| Formula | Symmetry | System | Theory | Orientationally averaged effective hole mass (harmonic average) [m_0] |
|---|---|---|---|---|
| monoclinic ZrO2 | P21/c | -2.25% biaxial strain in the (010) plane, other dimensions held | WC | 1.496 |